Computed values

Compound	Functional	Remark	Standard deviation over sites beside voids of the energy as two hydroxyls less that as the whole molecule [eV]
incorporated water (one molecule, as H2O or two hydroxyls) in amorphous In-Ga-Zn-O with [In]:[Ga]:[Zn] = 3:1:1	HISS	a learned potential made the glass; not checked against measurements, and a related check on crystals missed	0.33
incorporated water (one molecule, as H2O or two hydroxyls) in amorphous In-Ga-Zn-O with [In]:[Ga]:[Zn] = 3:2:1	DD-PBE0	a learned potential made the glass; not checked against measurements, and a related check on crystals missed	0.38